Simulation summary

Formula; Symmetry; System; Functional; Remark; Result; experimental value
cubic K2MnH6; Fm-3m; (110) face, 5.7 Å slab; LDA; -; calculated band gap 2.4 eV; -
trigonal Pd2Si; P31m; -; HSE12; -; density of states within about 0.4 eV of the Fermi level 0.162 states/eV per atom; -
vacancy-ordered double perovskite Rb2TiCl6; Fm-3m; -; r²SCAN; -; formation energy -2.1 eV/atom; formation enthalpy -1767 kJ/mol
CsO3Br; R3m; (11-20) surface, 12.9 Å film; PBEsol+D3; -; ionization energy 6.1 eV; -
monoclinic Sn5S6; C2/m; (110) face, 11.8 Å slab; HSE06; doubtful: the cells may differ in a second way, such as a distortion that only some of them made, so their differences needn't come from the stated change; calculated smallest direct gap 1.616 eV; -
WMn2Si; Fm-3m; (110) surface, 4.1 Å film; PBEsol; -; "mean distance to the nearest neighbour 2.397 Å; distance between the film's outermost nuclei 2.156 Å; shortest distance between two atoms 2.380 Å"; -
tetragonal Y5GeTe4; I4/m; -; PBEsol; -; lowest optical phonon at the zone centre (negative if imaginary) 53.65 cm⁻¹; -
ScHfSn; P4/nmm; (100) surface, 8.4 Å film; rev-vdW-DF2; -; density of states within about 0.2 eV of the Fermi level 1.039 states/eV per atom; -
trigonal AgAl5; P-3m1; lead at the aluminum position (Pb_Al) (site 1 of 3), substituted fraction x = 1/20; TM; -; density of states within about 0.4 eV of the Fermi level 0.387 states/eV per atom; -
monoclinic TaTe2; C2/m; -; LDA; -; density of states within about 0.4 eV of the Fermi level 0.402 states/eV per atom; -
monoclinic Ti2VSe6; C2/m; ultrathin sheet, 1 monolayer; rVV10; -; formation energy -0.8 eV/atom; -
hexagonal ScCo6Ge4Si2; P6/mmm; -; PET-OMat-S (machine-learned potential); -; "elastic constant C44 78.18 GPa; Poisson's ratio (Hill average) 0.262; longitudinal speed of sound in a polycrystal 6.320 km/s; transverse speed of sound in a polycrystal 3.588 km/s; elastic Debye temperature 507.4 K"; -
orthorhombic Sc4Sb3Se; Cmmm; neutral antimony-on-scandium antisite (Sb_Sc) (next to 4 Sb and 2 Se), relative to the pure elements, supercell of 32 atoms; r2SCAN+SOC; doubtful: it includes the strain energy of another functional's geometry; formation energy 3.6 eV; -
monoclinic ZnYInGeN4; C2; -; TPSSh; -; calculated band gap 2.0 eV; -
trigonal ZrNi8Zn3; P3m1; neutral nickel vacancy (V_Ni) (site 1 of 4), supercell of 36 atoms; LDA; -; density of states within about 0.4 eV of the Fermi level 0.994 states/eV per atom; -
orthorhombic V2MoGe6; C222; (001) face, 19.7 Å slab; HSE12s; doubtful; work function 4.7 eV; -